Calculated properties

We ran r2SCAN with HSE06's shift on amorphous Ge42S30Te28 (remark: a learned potential made the glass; this method failed a lab check: Tauc gap, between like materials) and found that its calculated E_Tauc is 0.732 eV.

When amorphous Si63B24Y13 oxynitride with 63% N is calculated with r2SCAN with HSE06's shift (remark: a learned potential made the glass), the calculated E_Tauc is 4.56 eV and the index of refraction at 633 nm is 1.899.

When melt-quenched amorphous Si-Sr-O-N (cation ratio Si:Sr = 94:6, N/(N+O) = 0.53) is calculated with r2SCAN with HSE06's shift (remark: a learned potential made the glass), the calculated E_Tauc is 4.86 eV and the index of refraction at 633 nm is 1.804.

We ran r2SCAN with HSE06's shift on melt-quenched amorphous TiSiTeOx (Ti:Si:Te = 60:33:7) (remark: a learned potential made the glass) and found that its calculated E_Tauc is 4.37 eV and its index of refraction at 633 nm is 2.005.

When melt-quenched amorphous lanthanum aluminum oxide (Al/(La+Al) = 0.08) is calculated with r2SCAN with HSE06's shift (remark: a learned potential made the glass), the calculated E_Tauc is 5.01 eV and the index of refraction at 633 nm is 2.056.

When melt-quenched amorphous Ti0.37Si0.33Nb0.3Ox is calculated with r2SCAN with HSE06's shift (remark: a learned potential made the glass), the calculated E_Tauc is 4.35 eV and the index of refraction at 633 nm is 1.970.

When amorphous Sn39Al24In19Si18 oxide is calculated with r2SCAN with HSE06's shift (remark: a learned potential made the glass), the calculated E_Tauc is 3.15 eV and the index of refraction at 633 nm is 1.868.

When melt-quenched amorphous HfTiLaOx (Hf:Ti:La = 86:9:5) is calculated with r2SCAN with HSE06's shift (remark: a learned potential made the glass), the calculated E_Tauc is 4.51 eV and the index of refraction at 633 nm is 2.129.

We ran r2SCAN with HSE06's shift on melt-quenched amorphous Ta0.57Al0.22Hf0.21Ox (remark: a learned potential made the glass) and found that its calculated E_Tauc is 4.68 eV and its index of refraction at 633 nm is 2.048.

When melt-quenched amorphous In–Ge–Se (5 at.% In, 38 at.% Ge and 57 at.% Se) is calculated with r2SCAN with HSE06's shift (remark: a learned potential made the glass; this method failed a lab check: Tauc gap, between like materials), the calculated E_Tauc is 1.21 eV.

When melt-quenched amorphous Ge–Sb–Se–S (13 at.% Ge, 8 at.% Sb, 59 at.% Se and 20 at.% S) is calculated with r2SCAN with HSE06's shift (remark: a learned potential made the glass; this method failed a lab check: Tauc gap, between like materials), the calculated E_Tauc is 1.76 eV.

When melt-quenched amorphous HfZnOx (Hf:Zn = 84:16) is calculated with r2SCAN with HSE06's shift (remark: a learned potential made the glass), the calculated E_Tauc is 5.36 eV and the index of refraction at 633 nm is 2.092.